Formula, Space group, System, Method, Remark, Result
β-Si3N4, P63/m, "Ti on Si's site next to a vacancy of N, charge -2, spin 1/2, on the N site with 3 Si at a mean 1.74 Å, about Cs symmetry, nucleus: Si with 4 N at 1.68 to 1.75 Å, 3.29 Å from the atom with the most spin", r2SCAN on HSE06 geometries, -, local spin population from Voronoi analysis 0.006 electrons
CF on the bare p(2×2)-reconstructed Si(100) surface with buckled dimers, -, "coverage 0.85 per nm², reacted: split into C (on Si) and F (on Si), 1 C-F bond opened", HSE06-D3//r2SCAN+rVV10, the same calculation in r2SCAN+rVV10 missed its lab check; other products may be lower, "energy of reactive adsorption from the gas phase, negative for exothermic adsorption -5.61 eV"
first TS of Si-N bond scission by H3PO4 in aqueous solution (Si(OH)3-NHSiF3 cluster model of silicon nitride), -, "3 further explicit waters, etchant at 1 mol/L, associative path; at this point: Si-O forms", B3LYP-D4/C-PCM, -, Si–N(leaving group) distance 1.730 Å; magnitude of the unstable-mode frequency 112 cm^-1; d(Si–O) of the forming bond 2.224 Å; entering group–reaction centre–leaving group angle 81 degrees
silicon dangling bond back-bonded to three oxygen atoms near the interface of SiO2 with Si0.75Ge0.25(001) coherently strained to Si, -, "3.6 Å into the amorphous SiO2 from interface 2, total charge 0, reaction: Si-H + HF → Si-F + H2", RPBE, one path at one site in one model; not checked against measurements, energy barrier from the initial state to the transition state 1.55 eV
hydrogenated amorphous silicon carbonitride (SiCN:H) with 39% H (modelled as Si36N22C28H54), -, "reaction Si-H + H2 → Si-H + H2 of one molecule with one Si-H bond, at one 1.46 Å bond picked for a low product, with the attacked Si bonded to 1 H and 3 N, and the leaving H to 1 Si", transition-state theory on r2SCAN+rVV10, not checked against measurements; the glass is a bond-switching model; other bonds change too; no tunnelling or back reaction, "log₁₀(k0/s⁻¹) at 900 °C, with the zero-point term absorbed into the prefactor k0 11.1"
amorphous SiO2 with 4.1 OH per 100 Å² of surface, -, "reaction O-[C6H15Si]* + MoO2Cl2 → O-MoOCl2(O[C6H15Si])* at a full inhibitor layer of butyl(dimethylamino)dimethylsilane (bound by SiMe2(nBu)(NMe2) + H* → SiC6H15* + C2H7N; 2.1 per nm²), less one molecule per cell,, slab cell with a surface area of 1.45 nm²", rev-vdW-DF2//r2SCAN+rVV10, not checked against measurements; an unconfirmed saddle; one patch of a glass that a learned potential made; the slab has a lower form, apparent activation energy relative to the separated reactants 0.97 eV; activation barrier from the adsorbed state 1.50 eV
gaseous Fe(thd)2, -, "thd: 2,2,6,6-tetramethyl-3,5-heptanedionato", PBE0-D3(BJ), -, dipole moment μ 0.00 D; ε_HOMO -5.44 eV; calculated HOMO–LUMO gap 4.30 eV; ZPE correction to the electronic energy 1483.1 kJ/mol; S°_298 832 J/(mol K); calculated harmonic wavenumber of the strongest IR absorption band 1566 cm^-1
free pair of neutral argon and lutetium atoms, -, "lowest state found, head-on (180° c.m. scattering), c.m. energies", scalar-relativistic CCSD(T), not checked against measurements, distance of closest approach r0 at E = 1 eV 2.408 Å; distance of closest approach r0 at E = 3 eV 2.055 Å; distance of closest approach r0 at E = 10 eV 1.716 Å; distance of closest approach r0 at E = 30 eV 1.407 Å; distance of closest approach r0 at E = 100 eV 1.082 Å; distance of closest approach r0 at E = 300 eV 0.828 Å